Task: estimate the r2SCAN result for the (022̄1) facet of ZnBaS₂ (space group No. 152).
Answer: γ_surf 0.5 J m-2

Task: estimate the r²SCAN+rVV10 result for the (001) facet of ScPd₂LiTe₂ (space group No. 115) (remark: may be polar).
Answer: γ_surf 1.0 J m-2

Task: estimate the HSEsol result for Mo₃NaSe₃ (space group No. 176).
Answer: atomic volume 21 Å³ per atom

Q: What does r2SCAN give for the (0001) facet of Al₇MnTa₄ (space group No. 166)?
A: The γ_surf is 2.0 J m-2.

Q: What does HSEsol give for Ca2HfO4 (space group Pbam)?
A: The calculated minimum direct band gap is 5.42 eV and the theoretical density is 5.98 g/cm³.

Task: estimate the r²SCAN+rVV10 result for the (010) surface of RbTcO4 (space group Pbcn).
Answer: E_vac − E_VBM 7.7 eV

Q: What does r2SCAN give for Au₄Ti₄N₃ (space group No. 123)?
A: The formation energy per atom is -1.0 eV/atom.

Task: estimate the r²SCAN+rVV10 result for ordered Rb₀.₅K₀.₅F (space group No. 194).
Answer: calculated electronic band gap 6.5 eV

Task: estimate the r²SCAN's harmonic phonons result for Ba3(AsO4)2 (space group R-3m).
Answer: zero-point renormalization of the band gap at fixed lattice parameters (r2SCAN phonons) -632 meV and electron–phonon band gap shift at 300 K from r2SCAN phonons, excluding thermal expansion -977 meV

Task: estimate the HSE06 result for PbCa₇O₈ (space group No. 225).
Answer: calculated electronic band gap 3.9 eV

Q: What does r2SCAN give for PbCs₂S₃ (space group No. 2)?
A: The theoretical density is 4.13 g/cm³ and the cohesive energy (E_coh) is 3.11 eV/atom.

Task: estimate the r²SCAN+rVV10 result for Y₂SrTe₄ (space group No. 10).
Answer: bulk modulus B 35 GPa